Simulation summary

crystal	symmetry	case	theory	result
PtAu5	C2/m	at 8 GPa	r2SCAN	longest distance from Pt to its first shell of neighbours 2.881 Å; change in volume -4.151 %
Ru<sub>2</sub>PtNi intermetallic	Cmmm	+2.4% isotropic strain within the (100) plane	r2SCAN	longest distance from Pt to its first shell of neighbours 2.719 Å; strain normal to the (100) plane -2.083 %
Br<sub>2</sub>PtS	P2<sub>1</sub>/m	+2% isotropic strain within the (100) plane	r2SCAN+rVV10	longest distance from Pt to its first shell of neighbours 2.502 Å; strain normal to the (100) plane -2.483 %
TaPt<sub>2</sub> intermetallic	Immm	-	r2SCAN	longest distance from Pt to its first shell of neighbours 2.873 Å
Rh<sub>2</sub>PtCu<sub>3</sub> intermetallic	Amm2	-	r2SCAN	longest distance from Pt to its first shell of neighbours 2.680 Å
MnP-type platinum monogermanide	Pnma	-3% isotropic strain within the (001) plane	r2SCAN	longest distance from Pt to its first shell of neighbours 3.040 Å; strain normal to the (001) plane 3.600 %
Fe2Pd4CuPt	Cmmm	at 16 GPa	r2SCAN	longest distance from Pt to its first shell of neighbours 2.692 Å; change in volume -6.818 %
MgPt<sub>5</sub> intermetallic	Cmmm	-	r2SCAN	longest distance from Pt to its first shell of neighbours 2.888 Å
MoPt2-type Pt<sub>2</sub>V	Immm	+2% isotropic strain within the (001) plane	r2SCAN	longest distance from Pt to its first shell of neighbours 2.782 Å; strain normal to the (001) plane -1.636 %
MoPt2-type Pt<sub>2</sub>W	-	+1% isotropic strain within the (001) plane	r2SCAN	longest distance from Pt to its first shell of neighbours 2.824 Å; strain normal to the (001) plane -0.670 %